Simulation summary

Formula & Space group & System & Functional & Remark & Result \\
\hline
NbSi2 & P6222 & interstitial C next to a vacancy of Si & PBEsol + defect scattering theory & not checked against measurements & isotropic average of the dilute-limit defect resistivity per at.% 43.2 μΩ cm per at.% \\
Al6Re & Cmcm & interstitial C next to a vacancy of Re & PBEsol + defect scattering theory & not checked against measurements; only the initial slope, as a whole at.% may add far less; a host atom left its site as it relaxed; may depend on the cell's size & isotropic average of the dilute-limit defect resistivity per at.% 182 μΩ cm per at.% \\
Zr$_{4}$Al$_{3}$ & P6/mmm, hexagonal & O$_{i}$–v$_{Zr}$ complex, Zr(2d) vacancy & r2SCAN + defect scattering theory & not checked against measurements; only metastable, as the same atoms are lower as a pair & isotropic average of the dilute-limit defect resistivity per at.% 49.8 μΩ cm per at.%; specific residual resistivity along the a axis (dilute limit) 63.3 μΩ cm per at.%; c-axis residual resistivity per atomic percent in the dilute limit 22.8 μΩ cm per at.% \\
Al$_{3}$Ni & Pnma, orthorhombic & O$_{i}$–v$_{Ni}$ complex & r2SCAN + defect scattering theory & not checked against measurements & isotropic average of the dilute-limit defect resistivity per at.% 38.8 μΩ cm per at.%; specific residual resistivity along the a axis (dilute limit) 43.2 μΩ cm per at.%; b-axis residual resistivity per atomic percent in the dilute limit 30.4 μΩ cm per at.%; c-axis residual resistivity per atomic percent in the dilute limit 42.8 μΩ cm per at.% \\